Calculated properties

Compound; Case; Theory; Remark; Result
(0001) plane of graphite; one impact of a neutral 14 eV Ar atom, target at 0 K, bombarded at 45° to the normal, line of incidence 1.47 and 0.92 Å from two C atoms in the top surface plane; r²SCAN molecular dynamics; "not checked against measurements; one trajectory, not a mean"; N_broken (slab bonds, final) 0.00
clean W(110); one impact of a neutral 5 eV H atom, 0° off normal, aimed 0.1 Å from the uppermost W, initial line of flight 0.10 Å from top W and 1.48 Å from W at depth 2.1 Å, T_sub = 0 K; r²SCAN molecular dynamics; "not checked against measurements; one trajectory, not a mean; leaves out the loss to the electrons, which may be larger"; N_broken (slab bonds, final) 0.00
bare m-HfO2(-111) surface; one impact of a neutral 25 eV Cl atom, incident along the normal, aimed at a point 0.1 Å from the highest Hf atom, on a line that passes 1.69 Å from O at the top and 0.10 Å from Hf 0.9 Å below the top, slab at 0 K; r²SCAN molecular dynamics; "not checked against measurements; one trajectory, not a mean"; number of the slab's bonds left broken (between the atoms that remain, after relaxing) 0.00
clean Pt(111); one impact of a neutral 14.3 eV Xe atom, target at 0 K, bombarded at 45° to the normal, line of incidence 1.30 and 0.93 Å from two Pt atoms in the top surface plane; r²SCAN molecular dynamics; "not checked against measurements; one trajectory, not a mean"; N_broken (slab bonds, final) 0.00
Cl-passivated 2×1 Si(100) surface with each dimer atom capped by a single Cl; one impact of a neutral 35 eV Ar atom, incident along the normal, aimed at a point 0.1 Å from the highest atom, which is Cl, on a line that passes 0.10 Å from Cl 1.9 Å above the top and 0.67 Å from Si at the top, slab at 0 K; r²SCAN molecular dynamics; "not checked against measurements; one trajectory, not a mean"; "number of the slab's bonds left broken (between the atoms that remain, after relaxing) 8; number of new bonds in the slab (between the atoms that remain, after relaxing) 13"
MoS2 monolayer; one impact of a neutral 25 eV Ar atom, incident along the normal, on a line that passes 0.98 Å from S at the top and 1.12 Å from Mo 1.6 Å below the top, slab at 0 K; r²SCAN molecular dynamics; "not checked against measurements; a longer run might end differently; one trajectory, not a mean"; N_broken (slab bonds, final) 0.00